Calculated properties

LAK + a wind-force scattering model predicts that the jump of one solute W atom into a neighboring Al vacancy in Al (space group Fm-3m) (2.83 Å jump with fractional vector 0, 0.5, 0.5) (remark: the same calculation in r2SCAN missed its lab check) has a K (= Z*w·ρ, j ∥ jump direction, negative along the electron flow) of -1509 μΩ·cm.
one-shot HSE06 on r2SCAN+rVV10 orbitals and geometries predicts that an antipolar o-HfO2 (211) film (Pbca, freestanding, 5 cation layers thick) (indexed on a 10.0 × 5.2 × 5.0 Å cell, bare) (remark: not checked against measurements; the k-mesh can miss a band edge) has an Eea relative to the bulk conduction-band edge (mean of both sides) of 2.25 eV.
RPBE-D3//r2SCAN+rVV10 gives AlMe2(OiPr) adsorbed on amorphous InGaZnO4 with 6.9 OH per nm² (coverage 0.86 per nm², intact) (remark: not checked against measurements; one small patch, and a learned potential made the glass; counts from the monomer, though the vapour can be largely dimers; the surface is metastable, as it has a lower form; a bond of the surface opens) an adsorption energy (negative if bound) of -2.63 eV.
CCSD(T)//ωB97X-D3(BJ) gives dissociative ionization of gaseous CHClBrI into CHBrI + Cl⁺ + 2 e⁻ by electron impact a thermochemical threshold at 0 K of 16.01 eV.
ωB97M-V/SMD//B3LYP-D4 gives Si-Si oxidation in the SiH2(OH)-SiH2F silicon cluster model by H2O2(aq) (3 further explicit waters, etchant at 1 mol/L, an alternative to the lowest path found, multistep oxidation) (remark: this method missed its lab check) an effective activation Gibbs energy at 25 °C (maximum rise above the lowest preceding minimum, reactants included) of 95.0 kJ mol⁻¹.
r2SCAN on HSE06 geometries predicts that interstitial O next to interstitial O in HfZrO4 (space group Pc) (polar orthorhombic phase, Hf and Zr in alternate (001) planes, charge -1, spin 1/2, about C1 symmetry, nucleus: Zr with 9 O at 2.04 to 2.82 Å, 2.1 Å from the atom with the most spin) (remark: this charge is never the stable one; the isotropic part is numerically unsure by about 3 MHz; the isotropic part lacks core polarization; in a test radical the isotropic part was over 25% off the all-electron value) has a ⁹¹Zr Fermi contact term A_iso of 14.1 MHz.
r2SCAN+rVV10 predicts that the reaction O-H* + AlMe3 → O-AlMe2* + CH4 (first ligand exchange) on hydroxylated anatase TiO2(001) with 4.7 terminal OH/nm² (1.28 nm² cell) (remark: not checked against measurements; other bonds change too) has a reaction energy after desorption of the gaseous product, relative to the separated reactants of -2.48 eV and an energy of reaction from isolated reactants to adsorbed products, before any product desorbs of -2.33 eV.
rev-vdW-DF2//r2SCAN+rVV10 gives bare Ni(100) following hydrogen adsorption, 16.7 × 10¹⁴ cm⁻² H added (0.96 nm² cell) (remark: its electronic state is in doubt; r2SCAN+rVV10 missed its lab check on level shifts) a surface work function of 5.23 eV and a ΔΦ relative to the unmodified surface of 0.04 eV.
PBEsol on HSE06 geometries predicts that Fe on In's site in bixbyite In2O3 (space group Ia-3) (charge 0, spin 5/2, on the In site with 6 O at a mean 2.19 Å, about C2 symmetry, nucleus: In with 6 O at 2.17 to 2.21 Å, 3.8 Å from the atom with the most spin, mean of 2 alike) (remark: the isotropic part lacks core polarization) has an A_iso(¹¹⁵In) of 9.06 MHz and an axial component of the ¹¹⁵In hyperfine tensor, (A∥ − a_iso)/2 of 0.79 MHz.
CCSD(T)//ωB97X-D3(BJ) gives dissociative ionization of gaseous RhH2Cl into RhHCl + H⁺ + 2 e⁻ by electron impact (remark: not checked against measurements; a species has a lower, rearranged form) a thermochemical threshold at 0 K of 16.41 eV.
CCSD(T)//ωB97X-D3(BJ) gives the gas-phase DEA reaction NbF2Cl + e⁻ → NbFCl + F⁻ (remark: not checked against measurements) a thermochemical threshold at 0 K of 2.52 eV.
r2SCAN-D4//ωB97X-D3(BJ) gives the gas-phase abstraction Ir(MeCp)(cod) + CH3 → Ir(cyclo[CH2CH2CHCHCH2CHCHCH])(MeCp) + CH4 (cod: 1,5-cyclooctadiene) (remark: the same calculation in ωB97M-V missed its lab check on activation energies) an enthalpic barrier at 298 K from infinitely separated reactants along the doublet reaction path of 18.1 kJ mol⁻¹.